Computed values

Calculations on the (010) surface of PuNbO4 (space group C2/c) with band alignment (HSE06, as a correction to r²SCAN) yield a barrier for electrons from cubic SiC by HSE06 of 1.04 eV, a barrier for holes from cubic SiC by HSE06 of -0.63 eV and a limiting barrier from cubic SiC by HSE06 at the most stable face of -0.63 eV.
With band alignment (HSE06, as a correction to r²SCAN), we obtain for a Lu2MoO6(110) slab (space group C2/c) (atoms: as cut, against: SiC) a barrier for electrons from cubic SiC by HSE06 of -3.15 eV, a barrier for holes from cubic SiC by HSE06 of 4.37 eV and a limiting barrier from cubic SiC by HSE06 of -3.15 eV.
With band alignment (HSE06, as a correction to r²SCAN), we obtain for a scheelite-type GdVO4(001) slab a barrier for electrons from cubic SiC by HSE06 of 0.58 eV, a barrier for holes from cubic SiC by HSE06 of 1.66 eV and a limiting barrier from cubic SiC by HSE06 at the most stable face of 0.58 eV.
With band alignment (HSE06, as a correction to r²SCAN), we obtain for the (11-20) surface of Zn2Ga2O5 (space group R3m) a barrier for electrons from cubic SiC by HSE06 of 0.31 eV, a barrier for holes from cubic SiC by HSE06 of 0.44 eV and a limiting barrier from cubic SiC by HSE06 at the most stable face of 0.31 eV.